Simulation summary

We ran ωB97M-V//ωB97X-D3(BJ) on the appearance of I⁺ from gaseous TeHI under electron impact (co-products: TeH + 2 e⁻) (remark: not checked against measurements) and found that its thermodynamic energy threshold E$_{thr}$ at 0 K is 11.78 eV.